{"formula": "AlInSb2", "sg": "P3m1", "case": "(11-20) facet, film 6.7 angstroms in thickness", "xc": "GGA-PBEsol", "electron affinity [eV]": 4.5}
{"formula": "α-PbO2-type SnO2", "sg": "Pbcn", "case": "(100) surface, 4.8 Å film", "experiment": "SnO2 (P42/mnm): electron affinity 4.8 eV", "xc": "PW91", "electron affinity [eV]": 6.5}
{"formula": "MgMnTe2", "sg": "P-4m2", "xc": "GGA-PBE", "largest spin moment on one atom [μB]": 4.167}
{"formula": "AgTe2Se", "sg": "I4/mmm", "xc": "GGA-PBEsol", "remark": "doubtful: the cell and its end members may not have kept one structure", "energy of mixing from AgTe3 and AgSe3 in the Im-3m structure [meV/atom]": -27.14}
{"formula": "NbTaAs2", "sg": "Imm2", "case": "(0 1 0) facet, film 3.4 angstroms in thickness", "xc": "HSE06", "ionization potential [eV]": 5.1}
{"formula": "In5As3Sb2", "sg": "I-4m2", "case": "(1 0 0) facet, film 6.7 angstroms in thickness", "xc": "GGA-PBEsol", "surface energy [J/m²]": 0.5}
{"formula": "CdO", "sg": "F-43m", "case": "(1 1 0) facet, film 7.3 angstroms in thickness", "experiment": "CdO (Fm-3m): mean surface energy 0.5 J/m² (rough surface enthalpy from heat of dissolution of powder, heat of solution calorimetry)", "xc": "GGA-PBE", "surface energy [J/m²]": 0.7}
{"formula": "VSiC2", "sg": "P63mc", "case": "neutral antisite Si on the C sublattice (Si(C)) (next to 3 Si and 1 V), 32-atom supercell", "xc": "GGA-PBEsol", "mean outward shift of the defect site's first shell of neighbours [Å]": 0.307, "largest shift of a host atom [Å]": 0.904}